First-principles data

PBEsol run on α-cristobalite SiO₂(101) surface with 4.9 single silanol groups per nm², band of the symmetric O-C stretch of CH bonded to two O (mixed with the bend of CH bonded to two O; one mode per cell) at the reacting site after the step O-HfCl3* + HCOOH → O-HfCl2(O2CH)* + HCl (earlier: HfCl4 binds at O-H and loses Cl as HCl), 1.6 nm² cell (remark: not checked against measurements; another conformer than in r2SCAN+rVV10; the product may have lower forms; rough, from few k-points) finished: IR band intensity per simulation cell (sum over both field directions parallel to the surface) = 95 km/mol